DFT results

compound & symmetry & functional & result \\
\hline
SnAl$_{5}$Sr$_{3}$Ba$_{2}$ & P$\bar{6}$m2 & r2SCAN & mean Bader charge on barium atoms 0.99 e; mean Bader charge on strontium atoms 1.27 e; mean Bader charge on aluminum atoms -0.70 e; mean Bader charge on tin atoms -2.32 e \\
Al$_{4}$InRhY & P4/mmm & r2SCAN & mean Bader charge on yttrium atoms 1.39 e; mean Bader charge on rhodium atoms -4.29 e; mean Bader charge on indium atoms -0.98 e; mean Bader charge on aluminum atoms 0.97 e \\
In$_{2}$Zn$_{2}$MgBa & P$\bar{3}$m1 & r2SCAN & mean Bader charge on barium atoms 1.19 e; mean Bader charge on magnesium atoms 1.52 e; mean Bader charge on zinc atoms -0.60 e; mean Bader charge on indium atoms -0.75 e \\
FeLa$_{4}$O$_{8}$ & Cmmm & r2SCAN+U & mean Bader charge on lanthanum atoms 2.12 e; mean Bader charge on iron atoms 1.83 e; mean Bader charge on oxygen atoms -1.29 e \\
Y2AlVO6 & P21/c & r2SCAN+U & mean Bader charge on yttrium atoms 2.23 e; mean Bader charge on aluminum atoms 2.59 e; mean Bader charge on vanadium atoms 1.92 e; mean Bader charge on oxygen atoms -1.50 e \\
FeZr$_{2}$Ge$_{2}$ & C2/m & r2SCAN & mean Bader charge on zirconium atoms 1.39 e; mean Bader charge on iron atoms -0.25 e; mean Bader charge on germanium atoms -1.26 e \\
Ti$_{10}$Ge$_{3}$As$_{3}$ & P$\bar{6}$2m & r2SCAN & mean Bader charge on titanium atoms 1.11 e; mean Bader charge on germanium atoms -1.85 e; mean Bader charge on arsenic atoms -1.83 e \\
In$_{3}$Pd$_{4}$Ti & P4/mmm & r2SCAN & mean Bader charge on titanium atoms 1.51 e; mean Bader charge on palladium atoms -0.78 e; mean Bader charge on indium atoms 0.54 e \\
Y5Ga2Te & I4/mcm & r2SCAN & mean Bader charge on yttrium atoms 1.28 e; mean Bader charge on gallium atoms -2.14 e; mean Bader charge on tellurium atoms -1.89 e \\
Zn$_{3}$RhBa$_{3}$ & C2/m & r2SCAN & mean Bader charge on barium atoms 1.05 e; mean Bader charge on rhodium atoms -1.21 e; mean Bader charge on zinc atoms -0.65 e \\
Rh$_{2}$Y & P6$_{3}$/mmc & r2SCAN & mean Bader charge on yttrium atoms 1.65 e; mean Bader charge on rhodium atoms -0.82 e \\
Ga$_{2}$In$_{5}$Mg$_{12}$ & C2/m & r2SCAN & mean Bader charge on magnesium atoms 1.24 e; mean Bader charge on indium atoms -1.82 e; mean Bader charge on gallium atoms -2.88 e \\
MFM-300(Sc) (C$_{16}$H$_{8}$O$_{10}$Sc$_{2}$) & - & r2SCAN+rVV10 & mean Bader charge on scandium atoms 2.20 e; mean Bader charge on hydrogen atoms 0.21 e; mean Bader charge on carbon atoms 0.42 e; mean Bader charge on oxygen atoms -1.28 e \\
Pb$_{2}$CdB$_{2}$O$_{6}$ & C2/m & r2SCAN & mean Bader charge on lead atoms 1.44 e; mean Bader charge on cadmium atoms 1.39 e; mean Bader charge on boron atoms 2.39 e; mean Bader charge on oxygen atoms -1.51 e \\
Al$_{7}$Ag$_{2}$LaCa$_{2}$ & R$\bar{3}$m & r2SCAN & mean Bader charge on calcium atoms 1.27 e; mean Bader charge on lanthanum atoms 1.44 e; mean Bader charge on silver atoms -1.32 e; mean Bader charge on aluminum atoms -0.19 e \\
Cu2AgZn6 & C2/m & r2SCAN & mean Bader charge on copper atoms -0.16 e; mean Bader charge on silver atoms -0.22 e; mean Bader charge on zinc atoms 0.09 e \\
MgTi2Ta & P4/mmm & r2SCAN & mean Bader charge on titanium atoms 0.42 e; mean Bader charge on tantalum atoms -1.68 e \\
Sc2HfPd5 & Pbam & r2SCAN & mean Bader charge on scandium atoms 1.65 e; mean Bader charge on hafnium atoms 1.73 e; mean Bader charge on palladium atoms -1.01 e \\
RhBa$_{8}$As$_{3}$Br$_{4}$ & R$\bar{3}$m & r2SCAN+rVV10 & mean Bader charge on barium atoms 1.32 e; mean Bader charge on rhodium atoms -1.61 e; mean Bader charge on arsenic atoms -1.84 e; mean Bader charge on bromine atoms -0.86 e \\
Pt$_{4}$MnSc$_{3}$ & P4/mmm & r2SCAN & mean Bader charge on scandium atoms 1.69 e; mean Bader charge on manganese atoms 0.97 e; mean Bader charge on platinum atoms -1.51 e \\
Pt$_{9}$Pd$_{2}$Ir & P4/mmm & r2SCAN & mean Bader charge on iridium atoms 0.19 e; mean Bader charge on palladium atoms 0.17 e; mean Bader charge on platinum atoms -0.06 e \\
Zn$_{8}$Ni$_{4}$Sr & I4/mmm & r2SCAN & mean Bader charge on strontium atoms 1.31 e; mean Bader charge on nickel atoms -0.40 e; mean Bader charge on zinc atoms 0.04 e \\
Zr2Ir2Ga & Immm & r2SCAN & mean Bader charge on zirconium atoms 1.68 e; mean Bader charge on iridium atoms -1.79 e; mean Bader charge on gallium atoms 0.23 e \\
Ag$_{3}$Cu$_{2}$La$_{2}$ & C2/m & r2SCAN & mean Bader charge on lanthanum atoms 1.38 e; mean Bader charge on copper atoms -0.59 e; mean Bader charge on silver atoms -0.53 e \\